DFT results

gas-phase dissociative ionization e⁻ + GeCp(OH) → Ge(OH)⁺ + Cp + 2 e⁻ | ωB97M-V//ωB97X-D3(BJ) (remark: not checked against measurements) | thermochemical threshold at 0 K 9.54 eV